First-principles data

[DFT (PBEsol)] intermetallic CrPt4Au3 (I4/mmm): density = 19.13 g/cc, average distance from each atom to its closest neighbor = 2.748 Å, a-axis lattice constant = 3.958 Å, c = 15.77 Å, average distance from the Au site to its 12 nearest neighbors = 2.810 Å
[HSE06 hybrid DFT] intermetallic Ag4Mg5Al (P4/mmm): near-Fermi-level density of states (DOS, window half-width ≈ 0.2 eV) = 0.255 states/eV per atom
[PBE0] calcium carbide (CaC2) (I4/mmm): calculated direct gap Eg,dir = 4.338 eV
[r2SCAN meta-GGA] hexagonal TaB2: a-axis lattice constant = 3.094 Å, c = 3.308 Å, density = 12.27 g/cc, average distance from each atom to its closest neighbor = 2.002 Å [experiment: a = 3.078, c = 3.265 Å (AlB2 type), density 12.6 g/cm³ (298 K)]
[DFT-LDA] intermetallic MgNi2Al (P4/mmm) (remark: without LO-TO splitting): top zone-centre optical mode = 346 cm^-1
[B3LYP] Na3CrH6 (C2/m): total magnetic moment per atom = 0.30 μB per atom
[vdW-DF3-opt1] C4H2N4S4 (C2/c), 1.5 GPa: calculated direct gap Eg,dir = 3.127 eV
[DFT-LDA] TaYN2O (Ima2) (remark: doubtful: it includes the strain energy of another functional's geometry): E_form = -2.30 eV/atom
[rev-vdW-DF2] lutetium sulfide (Lu2S3) (Pnma) (remark: doubtful): Im(ñ) at 589 nm = 0.437
[DFT (PBEsol)] strontium indium gold nitride (Sr4In3AuN4) (I4mm), -0.75% biaxial strain parallel to (001): volume per atom = 19.3 Å3/atom
[EAM (force field)] FePt6Ni (P4/mmm): volume per atom = 13.9 Å3/atom
[DFT (PBEsol)] calcium cadmium oxide (Ca2CdO3) (P-3m1), same cell size and shape as Ca2MgO3: C13 = 139.4 GPa, C33 = 268.8 GPa, C44 = 87.32 GPa, Hill-averaged Poisson ratio = 0.313, longitudinal sound velocity vl (polycrystalline) = 7.326 km s⁻¹, transverse sound velocity vt of the polycrystalline aggregate = 3.823 km s⁻¹